Computed values

When Sr2In (#62) is calculated with r2SCAN meta-GGA, the elastic constant (C11) is 27.8 GPa, the elastic constant (C12) is 17.2 GPa, the elastic constant (C13) is 11.0 GPa, the elastic constant (C22) is 42.0 GPa, the elastic constant (C23) is 16.8 GPa and the elastic constant (C33) is 47.0 GPa.
We ran r²SCAN+rVV10 on BaLaSb (#139) and found that its elastic constant (C11) is 56.6 GPa, its elastic constant (C12) is 19.9 GPa, its elastic constant (C13) is 24.5 GPa, its elastic constant (C33) is 59.5 GPa, its elastic constant (C44) is 13.8 GPa and its elastic constant (C66) is 26.4 GPa.
We ran r2SCAN meta-GGA on La6RhIr (#163) and found that its elastic constant (C11) is 54.7 GPa, its elastic constant (C12) is 26.1 GPa, its elastic constant (C13) is 25.1 GPa, its elastic constant (C33) is 64.5 GPa, its elastic constant (C44) is 12.4 GPa and its elastic constant (C15) is -0.4 GPa.
We ran r2SCAN meta-GGA on Cs2CrO4 (#62) and found that its elastic constant (C44) is 11.1 GPa, its elastic constant (C55) is 13.1 GPa and its elastic constant (C66) is 11.8 GPa.